At the DFT-PBEsol level, In2AlGa3Sb2As4 (space group C2) shows an alloy formation enthalpy from the Imm2 parent compounds InAl<sub>2</sub>SbAs<sub>2</sub> and InGa<sub>2</sub>SbAs<sub>2</sub> of 7.290 meV/atom.